Simulation summary

r²SCAN gives NaBa$_3$BiO$_6$ in R$\bar{3}$c, #167 a hole-polaron mass m$_{pol}$ of 12 mₑ. r2SCAN+SOC predicts that Ta$_3$MoFe$_2$ in P4/mmm, #123 has a molybdenum orbital moment m$_{orb}$ for S ∥ c of -0.012 μ_B and an orbital moment per Mo atom (M ∥ a) of -0.011 μ_B. r²SCAN gives MnCo in P4/nmm a highest spin moment in any atom-centred sphere of 3.47 μ_B. r2SCAN+rVV10 with HSE06 band edges predicts that the orthorhombic perovskite BaTiO$_3$(100)/hexagonal MoSe$_2$(0001) heterojunction has a valence band lineup (BaTiO$_3$ measured from MoSe$_2$) of -1.73 eV and a conduction band lineup (BaTiO$_3$ measured from MoSe$_2$) of 0.40 eV. HSE06 gives Va$_\text{Hg}$ in Na$_4$HgP$_2$ in R$\bar{3}$m, #166 a (−/2−) CTL above the VBM of 1.49 eV and a (−/2−) CTL below the CBM of 0.09 eV. HSE06+SOC gives holes in Hf2TlC in P63/mmc a S (600 K, doping 1e+18 cm⁻³) of 5 uV/K, a S (600 K, doping 1e+19 cm⁻³) of 5 uV/K and a S (600 K, doping 1e+20 cm⁻³) of 5 uV/K. r2SCAN with HSE06 band edges gives Mn on Sc's site in SrSc2(SeO3)4 in P-1 (site 1e at 0.5 0.5 0, in the growth that favours it most) (remark: further charges may be stable) a formation energy at the VBM for charge state +4 of -0.88 eV and a formation energy at the VBM for charge state 0 of 0.17 eV. r2SCAN+rVV10 predicts that laitakarite (Bi$_4$Se$_2$S) has a total DOS at the Fermi energy calculated with SOC of 0.07 per eV per atom. r2SCAN with HSE06 band edges gives F$_\text{N}$ in NH$_4$CsF$_2$ in Pnma, #62 (in equilibrium with the phases into which the crystal would decompose) (remark: further charges may be stable) a formation energy at the VBM for charge state 0 of 1.46 eV. r²SCAN predicts that Li$_4$HgAs$_2$ in R$\bar{3}$m, #166 has an EFG tensor eigenvalue V$_{zz}$ for Hg of -73.5 ×10²¹ V/m², a (V$_{xx}$ − V$_{yy}$)/V$_{zz}$ at the Hg site of 0.00, a magnitude of the Hg quadrupole coupling constant of 688 MHz and a highest ν$_{NQR}$(Hg) of 344 MHz. r2SCAN+rVV10 predicts that KAuCl4 in No. 14 has a highest ν$_{NQR}$(K) of 0.583 MHz. r²SCAN predicts that AuAs$_2$ in C2/c, #15 has an EFG tensor eigenvalue V$_{zz}$ for Au of 33.7 ×10²¹ V/m², a (V$_{xx}$ − V$_{yy}$)/V$_{zz}$ at the Au site of 0.15, a magnitude of the Au quadrupole coupling constant of 446 MHz and a highest ν$_{NQR}$(Au) of 224 MHz. HSE06 predicts that O on P's site in Na2Ge3P3 in C2/m (site 4i at 0.25 0 0.8) has a (+/−) CTL above the VBM of 1.15 eV and a (+/−) CTL below the CBM of 0.57 eV. r2SCAN+SOC gives holes in π-YBO$_3$ a maximum S²σ/τ at 600 K of 25 ×10¹⁰ W/(m K² s) and a maximum S²σ/τ at 900 K of 27 ×10¹⁰ W/(m K² s). r²SCAN gives LaPdAuGa$_2$ in P4/nmm, #129 an EFG tensor eigenvalue V$_{zz}$ for Au of 2.61 ×10²¹ V/m², a (V$_{xx}$ − V$_{yy}$)/V$_{zz}$ at the Au site of 0.00, a magnitude of the Au quadrupole coupling constant of 34.6 MHz and a highest ν$_{NQR}$(Au) of 17.3 MHz. HSE06+SOC gives BaCaMgP$_2$ in Cmc2$_1$, #36 an undoped electrical conductivity over relaxation time along the a axis at 600 K of 9.5e-06 ×10¹⁸ per Ω m s, an intrinsic σ/τ along b at 600 K of 2.4e-06 ×10¹⁸ per Ω m s and an undoped electrical conductivity over relaxation time along the c axis at 600 K of 7.5e-06 ×10¹⁸ per Ω m s. r2SCAN+rVV10 with HSE06 band edges predicts that the tetragonal BaTiO$_3$(100)/cubic PbS(110) heterojunction (remark: this method missed its lab check) has a conduction band lineup (BaTiO$_3$ measured from PbS) of 0.41 eV. HSE06 predicts that H$_\text{i}$ in YSbS$_3$ in P2$_1$/m, #11 has a (+/−) CTL above the VBM of 1.09 eV and a (+/−) CTL below the CBM of 0.29 eV. r2SCAN+U gives PbEuZr$_2$O$_6$ in Imm2, #44 a magnetic ordering (Curie) temperature of 3.8 K, a mean-field ordering temperature of 4.8 K, a T$_{CW}$ of 4.8 K, a magnon bandwidth W of 0.48 meV, a spin stiffness D of 2.0 meV Å² and an exchange stiffness A of 0.04 pJ/m. HSE06+SOC predicts that holes in Cd(CH4N2S)2(SCN)2 in P-1 (remark: The holes are so heavy that they may hop rather than move in bands, which the calculation assumes) has a maximum S²σ/τ at 300 K of 9.0 ×10¹⁰ W/(m K² s), a maximum S²σ/τ at 600 K of 15 ×10¹⁰ W/(m K² s) and a maximum S²σ/τ at 900 K of 17 ×10¹⁰ W/(m K² s). r2SCAN+SOC predicts that Ni$_{15}$InAl$_4$ in P4/mmm, #123 has a magneto-crystalline anisotropy energy density K$_{MCA}$ of 0.010 MJ/m³ and a magnetocrystalline anisotropy energy of 0.0010 meV per magnetic atom. r²SCAN predicts that AuSiP in R3m has an EFG tensor eigenvalue V$_{zz}$ for Au of -61.3 ×10²¹ V/m², a (V$_{xx}$ − V$_{yy}$)/V$_{zz}$ at the Au site of 0.00, a magnitude of the Au quadrupole coupling constant of 811 MHz and a highest ν$_{NQR}$(Au) of 405 MHz. r2SCAN with HSE06 band edges predicts that V on Mg's site in wurtzite-derived Mg2SbN3 in Cmc21 (in equilibrium with the phases into which the crystal would decompose) (remark: further charges may be stable) has a formation energy at the VBM for charge state +3 of -1.43 eV, a formation energy at the VBM for charge state +2 of -0.75 eV and a formation energy at the VBM for charge state +1 of 0.81 eV. r²SCAN predicts that Zr$_4$RhIr$_2$ in R$\bar{3}$m, #166 has an EFG tensor eigenvalue V$_{zz}$ for Ir of 2.72 ×10²¹ V/m², a (V$_{xx}$ − V$_{yy}$)/V$_{zz}$ at the Ir site of 0.00, a magnitude of the Ir quadrupole coupling constant of 53.6 MHz and a highest ν$_{NQR}$(Ir) of 26.8 MHz.